Calculated properties

compound  symmetry  system  measured  theory  result
CaVO$_3$  Pm$\bar{3}$m  lattice fixed to that of CaSnO$_3$  -  DFT-PBE  mean NN distance 2.202 Å; mean distance between the vanadium site and the 6 closest atoms 2.033 Å
CoPtNi$_2$Si$_4$  Pm  ε = +1.6% along [100], all other strain components zero  -  DFT-PBE  mean NN distance 2.323 Å; min. Pt–1NN distance 2.381 Å; d$_{max}$ from Pt to its first coordination shell 2.822 Å
NbSnTe4  -  sheet  -  DFT-PBE  mean NN distance 2.838 Å; vertical distance between the top and bottom atoms 3.511 Å; unit-cell parameter a 3.758 Å; b-axis lattice constant 7.414 Å; mean distance between the tellurium site and the 3 closest atoms 2.910 Å
MoReS4  -  sheet, +6% biaxial strain in its plane  -  DFT (r2SCAN)  mean NN distance 2.415 Å; vertical distance between the top and bottom atoms 2.938 Å; min. Mo–1NN distance 2.441 Å; d$_{max}$ from Mo to its first coordination shell 2.463 Å
orthorhombic Re2RuPtSi2  Pmn2_1  (010) in-plane biaxial strain of +1.6%, no out-of-plane cell relaxation  -  DFT-PBEsol  mean NN distance 2.384 Å; min. Re–1NN distance 2.437 Å; d$_{max}$ from Re to its first coordination shell 2.606 Å
ordered Ta$_{0.5}$Nb$_{0.5}$As$_{0.5}$P$_{0.5}$  Pc  under biaxial strain of +1.6% in the (010) plane, other dimensions fixed  -  DFT-PBE  mean NN distance 2.585 Å; min. Ta–1NN distance 2.594 Å; d$_{max}$ from Ta to its first coordination shell 2.654 Å
Ag$_5$Al$_3$  C2  lattice fixed to that of Mg$_5$Al$_3$  -  DFT (LDA)  mean NN distance 2.916 Å; mean distance between the silver site and the 12 closest atoms 3.018 Å
WMoO6  -  sheet, +4.5% biaxial strain in its plane  -  DFT-PBE  mean NN distance 1.784 Å; vertical distance between the top and bottom atoms 6.098 Å; min. O–1NN distance 1.673 Å
Cs2SnBrI5  I4mm  +2.4% biaxial strain in the (001) plane, other dimensions held  -  DFT-PBEsol  mean NN distance 3.091 Å; min. Br–1NN distance 2.636 Å; d$_{max}$ from Br to its first coordination shell 2.636 Å
YGa2AlN4  P2/m  on the lattice of YSc2AlN4  -  DFT (LDA)  mean NN distance 2.116 Å; mean distance between the gallium site and the 6 closest atoms 2.213 Å
IrPt$_2$PdSi$_4$  Pm  ε = -1.5% along [010], all other strain components zero  -  DFT-PBEsol  mean NN distance 2.402 Å; min. Pd–1NN distance 2.395 Å; d$_{max}$ from Pd to its first coordination shell 2.893 Å
NbP  I4$_1$md  under biaxial strain of -4.5% in the (100) plane, other dimensions fixed  -  DFT-PBE  mean NN distance 2.464 Å; min. Nb–1NN distance 2.453 Å; d$_{max}$ from Nb to its first coordination shell 2.478 Å
Ni  Fm-3m  -  a = 3.517 Å (fcc)  DFT-PBEsol  mean NN distance 2.449 Å; unit-cell parameter a 3.463 Å; mean distance between the nickel site and the 12 closest atoms 2.449 Å
Ge$_2$ZrO$_6$  Immm  lattice fixed to that of Hf$_2$ZrO$_6$  -  DFT-PBE  mean NN distance 2.142 Å; mean distance between the germanium site and the 8 closest atoms 2.183 Å
IrCoSi$_2$  P2$_1$  lattice fixed to that of IrCoGe$_2$  -  DFT-PBE  mean NN distance 2.290 Å; mean distance between the silicon site and the 4 closest atoms 2.372 Å
Ti2Ni2AlP  R3m  on the lattice of Ti2Pt2AlP  -  DFT-PBE  mean NN distance 2.524 Å; mean distance between the nickel site and the 8 closest atoms 2.570 Å
AlGaCuS4  -  sheet  -  DFT-PBE  mean NN distance 2.292 Å; vertical distance between the top and bottom atoms 9.322 Å; unit-cell parameter a 3.624 Å; mean distance between the copper site and the 3 closest atoms 2.204 Å
M'-type YTaO$_4$  -  under biaxial strain of -2.25% in the (001) plane, other dimensions fixed  -  DFT-PBEsol  mean NN distance 1.963 Å; min. Ta–1NN distance 1.864 Å; d$_{max}$ from Ta to its first coordination shell 2.202 Å
Li$_2$TaSbO$_6$  R3  +1.5% shear, axes [0001] and [11$\bar{2}$0]  -  DFT-PBEsol  mean NN distance 1.966 Å; min. Li–1NN distance 1.977 Å; d$_{max}$ from Li to its first coordination shell 2.015 Å
trigonal Hg2AsBr  P3m1  lattice parameters set to Hg2AsCl values  -  DFT-PBE  mean NN distance 2.675 Å; mean distance between the bromine site and the 4 closest atoms 3.023 Å
GeSb$_2$S$_4$  -  2D sheet, in-plane uniaxial ε = -1.2%, ⊥ shortest lattice translation  -  rev-vdW-DF2  mean NN distance 2.644 Å; vertical distance between the top and bottom atoms 10.11 Å; min. S–1NN distance 2.490 Å; d$_{max}$ from S to its first coordination shell 2.885 Å; in-plane transverse strain 0.349 %
Nb$_5$S$_8$  -  2D sheet, biaxial strain ε$_∥$ = +0.8%  -  DFT-PBE  mean NN distance 2.480 Å; vertical distance between the top and bottom atoms 9.556 Å; min. Nb–1NN distance 2.460 Å; d$_{max}$ from Nb to its first coordination shell 2.538 Å
ordered GaP$_{0.75}$Sb$_{0.25}$  Amm2  lattice fixed to that of Ga$_4$P$_3$As  -  DFT (LDA)  mean NN distance 2.324 Å; mean distance between the antimony site and the 4 closest atoms 2.479 Å
TaSF$_2$  P4/mmm  under biaxial strain of +2% in the (001) plane, other dimensions fixed  -  DFT-PBEsol  mean NN distance 2.132 Å; min. S–1NN distance 2.333 Å; d$_{max}$ from S to its first coordination shell 2.333 Å